Simulation summary

| Formula | Symmetry | System | Functional | DFT-r2SCAN adsorption energy of atomic carbon [eV] | CH3 adsorption energy (r2SCAN) [eV] | ΔE(C*) − ΔE(CH3*) computed with r2SCAN [eV] |
|---|---|---|---|---|---|---|
| Pt2AsTe3(001) surface | #12 | slab: large | r²SCAN | 4.60 | 0.20 | 4.40 |